DFT results

Ga₂GeTe [I4̄2d] by r2SCAN meta-GGA => cell volume per atom 26.5 Å^3/atom
Cs₂NaVO₄ [P2₁/m] by r²SCAN+rVV10 => calculated bandgap 4.36 eV